Task: estimate the r²SCAN result for PbPaF7 (space group No. 11).
Answer: ⟨V_Bader⟩(Pb) 20.6 Å^3, ⟨V_Bader⟩(Pa) 15.1 Å^3 and ⟨V_Bader⟩(F) 14.2 Å^3

Task: estimate the r²SCAN result for PdPt9Cu2 (space group P4/mmm).
Answer: ⟨V_Bader⟩(Pd) 13.5 Å^3, ⟨V_Bader⟩(Pt) 15.9 Å^3 and ⟨V_Bader⟩(Cu) 9.8 Å^3

Q: What does r2SCAN+U give for RaLaCuO2(BO3) (space group P4bm)?
A: The ⟨V_Bader⟩(Ra) is 25.0 Å^3, the ⟨V_Bader⟩(La) is 17.4 Å^3, the ⟨V_Bader⟩(Cu) is 10.3 Å^3, the ⟨V_Bader⟩(B) is 1.5 Å^3 and the ⟨V_Bader⟩(O) is 13.3 Å^3.

Task: estimate the r2SCAN+rVV10 result for Bi2S3 (space group No. 12).
Answer: ⟨V_Bader⟩(Bi) 22.8 Å^3 and ⟨V_Bader⟩(S) 29.7 Å^3

Task: estimate the r2SCAN+U result for Tl2LaCu3F12 (space group No. 2).
Answer: ⟨V_Bader⟩(Tl) 29.8 Å^3, ⟨V_Bader⟩(La) 16.8 Å^3, ⟨V_Bader⟩(Cu) 8.4 Å^3 and ⟨V_Bader⟩(F) 13.7 Å^3

Task: estimate the r²SCAN result for TlLuBeS3 (space group No. 63).
Answer: ⟨V_Bader⟩(Tl) 30.6 Å^3, ⟨V_Bader⟩(Lu) 13.4 Å^3, ⟨V_Bader⟩(Be) 2.2 Å^3 and ⟨V_Bader⟩(S) 30.6 Å^3

Q: What does r²SCAN give for Zr3Pd3Zn2Al (space group Amm2)?
A: The ⟨V_Bader⟩(Zr) is 14.5 Å^3, the ⟨V_Bader⟩(Pd) is 23.6 Å^3, the ⟨V_Bader⟩(Zn) is 15.8 Å^3 and the ⟨V_Bader⟩(Al) is 10.6 Å^3.

Q: What does r²SCAN give for LaPd2In3 (space group P6/mmm)?
A: The ⟨V_Bader⟩(La) is 24.4 Å^3, the ⟨V_Bader⟩(Pd) is 21.4 Å^3 and the ⟨V_Bader⟩(In) is 21.9 Å^3.

Task: estimate the r²SCAN result for MgAl2B28 (space group No. 1).
Answer: ⟨V_Bader⟩(Mg) 5.6 Å^3, ⟨V_Bader⟩(Al) 4.1 Å^3 and ⟨V_Bader⟩(B) 8.2 Å^3

Q: What does r²SCAN give for TaCu2Zn3 (space group No. 123)?
A: The ⟨V_Bader⟩(Ta) is 16.6 Å^3, the ⟨V_Bader⟩(Cu) is 12.7 Å^3 and the ⟨V_Bader⟩(Zn) is 13.0 Å^3.

Q: What does r²SCAN give for YRhGaAl4 (space group No. 123)?
A: The ⟨V_Bader⟩(Y) is 15.2 Å^3, the ⟨V_Bader⟩(Rh) is 37.4 Å^3, the ⟨V_Bader⟩(Ga) is 23.6 Å^3 and the ⟨V_Bader⟩(Al) is 12.2 Å^3.

Task: estimate the r²SCAN result for BaSn(OH)6 (space group No. 14).
Answer: ⟨V_Bader⟩(Ba) 24.7 Å^3, ⟨V_Bader⟩(Sn) 10.0 Å^3, ⟨V_Bader⟩(O) 16.2 Å^3 and ⟨V_Bader⟩(H) 2.2 Å^3

Task: estimate the r²SCAN result for SrPtGa2 (space group No. 63).
Answer: ⟨V_Bader⟩(Sr) 19.5 Å^3, ⟨V_Bader⟩(Pt) 26.3 Å^3 and ⟨V_Bader⟩(Ga) 20.4 Å^3

Q: What does r²SCAN give for Ti2NbGe2 (space group No. 127)?
A: The ⟨V_Bader⟩(Ti) is 11.0 Å^3, the ⟨V_Bader⟩(Nb) is 18.7 Å^3 and the ⟨V_Bader⟩(Ge) is 20.0 Å^3.

Task: estimate the r2SCAN+U result for Cs2U(BO3)2 (space group No. 166).
Answer: ⟨V_Bader⟩(Cs) 32.3 Å^3, ⟨V_Bader⟩(U) 17.3 Å^3, ⟨V_Bader⟩(B) 1.8 Å^3 and ⟨V_Bader⟩(O) 16.8 Å^3

Task: estimate the r2SCAN+rVV10 result for RbKPtSe2 (space group No. 44).
Answer: ⟨V_Bader⟩(Rb) 26.4 Å^3, ⟨V_Bader⟩(K) 21.8 Å^3, ⟨V_Bader⟩(Pt) 25.8 Å^3 and ⟨V_Bader⟩(Se) 32.1 Å^3

Q: What does r2SCAN+rVV10 give for C14H11Br2Cu2N5 (space group No. 2)?
A: The ⟨V_Bader⟩(Cu) is 14.1 Å^3, the ⟨V_Bader⟩(C) is 9.5 Å^3, the ⟨V_Bader⟩(N) is 13.8 Å^3, the ⟨V_Bader⟩(H) is 5.6 Å^3 and the ⟨V_Bader⟩(Br) is 34.9 Å^3.

Task: estimate the r2SCAN+U result for Cs2UCl7 (space group No. 15).
Answer: ⟨V_Bader⟩(Cs) 39.1 Å^3, ⟨V_Bader⟩(U) 17.1 Å^3 and ⟨V_Bader⟩(Cl) 33.2 Å^3

Task: estimate the r²SCAN result for Na5NpS5 (space group No. 12).
Answer: ⟨V_Bader⟩(Na) 9.8 Å^3, ⟨V_Bader⟩(Np) 18.4 Å^3 and ⟨V_Bader⟩(S) 37.0 Å^3

Task: estimate the r²SCAN result for Na2NiIO6 (space group C2/m).
Answer: ⟨V_Bader⟩(Na) 7.7 Å^3, ⟨V_Bader⟩(Ni) 8.1 Å^3, ⟨V_Bader⟩(I) 8.2 Å^3 and ⟨V_Bader⟩(O) 12.9 Å^3

Q: What does r²SCAN give for Ca2Ir3CuSi4 (space group No. 115)?
A: The ⟨V_Bader⟩(Ca) is 12.5 Å^3, the ⟨V_Bader⟩(Ir) is 26.0 Å^3, the ⟨V_Bader⟩(Cu) is 14.0 Å^3 and the ⟨V_Bader⟩(Si) is 12.4 Å^3.

Task: estimate the r²SCAN result for Mg2TaIr3 (space group No. 65).
Answer: ⟨V_Bader⟩(Mg) 4.8 Å^3, ⟨V_Bader⟩(Ta) 11.8 Å^3 and ⟨V_Bader⟩(Ir) 23.3 Å^3

Task: estimate the r²SCAN result for PbTcF6 (space group No. 12).
Answer: ⟨V_Bader⟩(Pb) 22.9 Å^3, ⟨V_Bader⟩(Tc) 10.6 Å^3 and ⟨V_Bader⟩(F) 16.7 Å^3

Task: estimate the r²SCAN result for CrMn2InN (space group P4/mmm).
Answer: ⟨V_Bader⟩(Cr) 11.9 Å^3, ⟨V_Bader⟩(Mn) 11.9 Å^3, ⟨V_Bader⟩(In) 21.4 Å^3 and ⟨V_Bader⟩(N) 10.3 Å^3

Q: What does r2SCAN+rVV10 give for B2F4 (space group P21/c)?
A: The ⟨V_Bader⟩(B) is 5.2 Å^3 and the ⟨V_Bader⟩(F) is 15.2 Å^3.

Task: estimate the r²SCAN result for La2ScSn (space group No. 123).
Answer: ⟨V_Bader⟩(La) 28.3 Å^3, ⟨V_Bader⟩(Sc) 18.7 Å^3 and ⟨V_Bader⟩(Sn) 41.5 Å^3

Q: What does r²SCAN give for RbAm(NH2)3 (space group C2/c)?
A: The ⟨V_Bader⟩(Rb) is 28.7 Å^3, the ⟨V_Bader⟩(Am) is 22.7 Å^3, the ⟨V_Bader⟩(N) is 19.2 Å^3 and the ⟨V_Bader⟩(H) is 5.6 Å^3.

Q: What does r²SCAN give for LaY2Si4 (space group No. 71)?
A: The ⟨V_Bader⟩(La) is 22.1 Å^3, the ⟨V_Bader⟩(Y) is 16.9 Å^3 and the ⟨V_Bader⟩(Si) is 23.8 Å^3.

Task: estimate the r²SCAN result for MgPd6As2 (space group No. 12).
Answer: ⟨V_Bader⟩(Mg) 5.2 Å^3, ⟨V_Bader⟩(Pd) 17.1 Å^3 and ⟨V_Bader⟩(As) 15.3 Å^3

Task: estimate the r2SCAN+rVV10 result for RbLiTiI6 (space group No. 149).
Answer: ⟨V_Bader⟩(Rb) 30.2 Å^3, ⟨V_Bader⟩(Li) 4.0 Å^3, ⟨V_Bader⟩(Ti) 10.5 Å^3 and ⟨V_Bader⟩(I) 51.3 Å^3

Task: estimate the r²SCAN result for KMg(NH)(NH2) (space group No. 62).
Answer: ⟨V_Bader⟩(K) 20.3 Å^3, ⟨V_Bader⟩(Mg) 5.5 Å^3, ⟨V_Bader⟩(N) 21.4 Å^3 and ⟨V_Bader⟩(H) 5.2 Å^3

Task: estimate the r²SCAN result for NaPtPb2 (space group No. 63).
Answer: ⟨V_Bader⟩(Na) 10.1 Å^3, ⟨V_Bader⟩(Pt) 28.9 Å^3 and ⟨V_Bader⟩(Pb) 30.4 Å^3